Simulation summary

At the rev-vdW-DF2//r²SCAN+rVV10 level, a neutral Y atom on In's site in clean InN(0001) with a 2×2 In-adatom reconstruction (1.30 nm² supercell) (remark: r2SCAN+rVV10 missed its lab check; its electronic state is in doubt) shows a segregation energy from the fifth atomic layer to an adatom's place (negative if favourable) of 3.26 eV, a segregation energy from the fifth atomic layer to the top atomic layer (a site that bears an adatom) (negative if favourable) of 0.17 eV, a segregation energy from the fifth atomic layer to the top atomic layer (a threefold site) (negative if favourable) of -0.11 eV and a segregation energy from the fifth atomic layer to the third atomic layer (negative if favourable) of -0.15 eV.
At the rev-vdW-DF2//r²SCAN+rVV10 level, a neutral Ca atom on In's site in clean InN(0001) with a 2×2 In-adatom reconstruction (1.30 nm² supercell) (remark: r2SCAN+rVV10 missed its lab check; includes a rearrangement of the surface; its electronic state is in doubt; the polar slab has an unscreened field; the reference's carrier lies at the surface, so it depends on that one's depth) shows a segregation energy from the fifth atomic layer to an adatom's place (negative if favourable) of 1.16 eV, a segregation energy from the fifth atomic layer to the top atomic layer (a site that bears an adatom) (negative if favourable) of -0.70 eV, a segregation energy from the fifth atomic layer to the top atomic layer (a threefold site) (negative if favourable) of -0.79 eV and a segregation energy from the fifth atomic layer to the third atomic layer (negative if favourable) of -0.08 eV.